Calculations on NaYGe2O6 [P4/mmm, tetragonal] (pressure: 8 GPa) with revPBE yield an average electron effective mass of 0.24 m_e.
With DFT (PBE), we obtain for the Pt-Cu compound PtCu [P4/mmm, tetragonal] (pressure: 3 GPa) (remark: without LO-TO splitting) a highest phonon wavenumber at q = 0 (without LO–TO splitting) of 229 cm-1.
With DFT (PBE), we obtain for the lead hafnium titanium oxide Pb2HfTiO6 [Fm-3m, cubic] a theoretical E_g (direct) of 2.567 eV.
With DFT (PBE), we obtain for ScBiAlInO6 [R3, rhombohedral] a mean atomic volume of 14 Å³ per atom.